First-principles data

TlInBr2 (Pmmn, #59) by r²SCAN => hole effective mass in the heaviest direction 0.79 m_0, energy separation between the highest and second-highest valence bands at the VBM k-point 0.31 eV, minimum energy separation to the next conduction band for states near the CBM 0.60 eV, minimum splitting between the top two valence bands near the VBM 0.10 eV, absolute CBM offset between spin channels 0.00 eV, depth of the highest opposite-spin valence state below the valence band maximum 0.00 eV
YbNi4Si (Cmmm, #65) by GGA-PBE => E_f -0.50 eV per atom
Y2Be3Si6O18 (P6/mcc, #192) by r²SCAN => optical dielectric constant 2.51, lowest optical phonon frequency at Γ 71 cm-1, maximum phonon frequency ω_max at Γ (with NAC) 1231 cm-1
Pa2O2N (P-3m1, #164) by isotropic Eliashberg theory in PBEsol => isotropic Eliashberg T_c 0.0 K
TeO2 (Pbcn, #60) by r²SCAN => crystal density 4.96 g/cm³, cohesive energy E_c 3.69 eV per atom [lab value: TeO2 (P41212): cohesive energy = 241.8 kcal/mol, or 3.495 eV per atom; TeO2 (α, P41212): density = 6.02 g/cm³]
Sr2Sb2O2Se3 (C2/c, #15) by r²SCAN+rVV10 => E_f -1.71 eV per atom
MgAg4 (I4/m, #87) by r²SCAN => atomic volume 17.4 Å³ per atom
CuNbOCl4 (P4/n, #85) by r²SCAN+rVV10 => E_f -1.57 eV per atom
zircon-type ScAsO4 (I41/amd) by r²SCAN+rVV10 => atomic volume 11.4 Å³ per atom
Ge3Ir2Se3 (R-3) by r²SCAN+rVV10, averaged at 300 K => mean hole effective mass m_h* 0.09 m_0
ordered MgSe0.75S0.25 (R3m, #160) by r²SCAN+rVV10 => computed band gap 3.32 eV
ordered AuBr0.5Cl0.5 (P42cm, #101), temperature: 300, doping: 19 by r²SCAN => electron inertial (conductivity) effective mass at 300 K for n = 10¹⁹ cm⁻³ 0.92 m_0, Fermi surface complexity factor at an electron concentration of 10¹⁹ cm⁻³ and 300 K 1.1, peak thermoelectric power factor (PF) for electrons along the most favorable axis at 300 K with a constant relaxation time of 10 fs 5.1 μW/(cm K²), hole conductivity effective mass at 300 K and a carrier concentration of 10¹⁹ cm⁻³ 0.80 m_0, Fermi surface complexity factor at a hole concentration of 10¹⁹ cm⁻³ and 300 K 7.1, best-axis power factor S²σ at optimal hole doping at 300 K for a relaxation time of 10 fs 43.9 μW/(cm K²)
Li2CuTaS4 (P-42m) by HSE => computed band gap 3.36 eV
ordered GaBr1.5Cl0.5 (Cm, #8), start: r²SCAN by GW (G0W0 from r²SCAN) => computed band gap 4.77 eV
K3PtH6 (Cmmm, #65) by r²SCAN => E_f -0.44 eV per atom
TiSe3 (Pmmn, #59) by r²SCAN+rVV10 => crystal density 5.38 g/cm³, formation energy ΔE_cp relative to the most competing phases 16 meV per atom, cohesive energy E_c 4.22 eV per atom
PbBrF (P4/nmm) by HSE => computed smallest direct band-gap energy E_g,dir 3.59 eV, crystal density 7.32 g/cm³, formation energy ΔE_cp relative to the most competing phases -20 meV per atom
Sc16O21 (P-1, #2) by r²SCAN, of the electrons alone, at long wavelengths => index of refraction (n) 2.771, linear birefringence 0.653
Sb8O11 (Imm2, #44) by r²SCAN => atomic volume 18.9 Å³ per atom
Cu3FeS8 (R-3, #148) by r²SCAN => solar absorptance of a flat surface 63 %, localised surface plasmon Q factor (−ε_1/ε_2) for 633 nm light 0.00, optical reflectance for 633 nm light 30 %, daylight transmittance at a film thickness of 10 nm 55 %, reflectance difference between polarizations at 633 nm 9 points, ratio of the second-largest to the largest principal plasma energy 1
MgTiF6 (Fm-3m) by r²SCAN => r2SCAN-calculated ε_inf 2.14
rorisite (CaClF) (P4/nmm) by r²SCAN+rVV10 => magnetic moment per atom 0.00 μB/atom
Y2ReOs3 (P63/mmc, #194) by isotropic Eliashberg theory in PBEsol => isotropic Eliashberg T_c 11.4 K
SrSn2Bi (P4/mmm, #123), wavelength: 633, thickness: 10 by GGA-PBE => smallest principal value of ħω_p 6.03 eV, optical reflectance for 633 nm light 81 %, localised surface plasmon Q factor (−ε_1/ε_2) for 633 nm light 1.51, L* 91, a* (+ red, − green) 0.00, b* component in CIE L*a*b* color space 5
spinel Lu2CdSe4 by the Wannier-Mott model (on r²SCAN's masses and permittivity) => effective Bohr radius of the Mott-Wannier exciton 27.7 Å, E_b (Wannier-Mott) 0.040 eV
AgC2O2 (C2/m) by HSE06, on the structure from r²SCAN => HSE06 electronic dielectric constant 3.81
RbSeO2F (P31, #144) by r²SCAN => atomic volume 18.1 Å³ per atom
Tl2SrCl4 (I4/mmm) by r²SCAN+rVV10 => min. optical phonon freq. 44 cm-1, frequency of the highest phonon mode 205 cm-1
KPbF3 (R3c) by r²SCAN, for one domain at 0 K => abs(d_33) 14.7 pC/N
CaAu2 (I4/mmm, #139), wavelength: 633, thickness: 10 by GGA-PBE => b* component in CIE L*a*b* color space 19, CIELAB chroma 21, solar absorptance of a flat surface 43 %, VLT of a 10 nm film 26 %, energy width of the hyperbolic regime 0.00 eV
Cs2SnICl3 (Cmc21, #36) by r²SCAN+rVV10 => crystal density 3.69 g/cm³, formation energy ΔE_cp relative to the most competing phases 22 meV per atom, cohesive energy E_c 3.22 eV per atom
CuI (P-3m1, #164) by HSE06+D3 => computed band gap 2.96 eV [lab value: CuI (sphalerite, F-43m): band gap = 2.95 eV (298 K, direct)]